First-principles data

DFT-PBE run on NiPt, (110) film, about 8 Å thick ({100} on the underlying cubic axes), with Al for the outermost Pt finished: work function = 4.68 eV